{"compound": "Mg₂CuInSe₄", "space_group": "#8", "system": "neutral v_Se center (next to 1 In and 3 Mg), 32-atom supercell, referenced to the pure elements", "method": "HSE06", "remark": "doubtful: it includes the strain energy of another functional's geometry", "formation enthalpy [eV]": 3.4}
{"compound": "CaSc2In9", "space_group": "P4/mmm", "system": "neutral In vacancy (site 2 of 4), 24-atom cell, from the pure elements", "method": "PET-OMAD-S (machine-learned potential)", "formation enthalpy [eV]": 1.0}
{"compound": "CrSb₃S₈", "space_group": "#166", "system": "neutral Fᵢ center, 24-atom supercell, referenced to the pure elements", "method": "rVV10", "formation enthalpy [eV]": -1.4}
{"compound": "Hf₂Fe₃Sn", "space_group": "#194", "system": "neutral v_Hf center, 36-atom supercell, referenced to the pure elements", "method": "mBEEF", "remark": "doubtful: it includes the strain energy of another functional's geometry", "formation enthalpy [eV]": 3.2}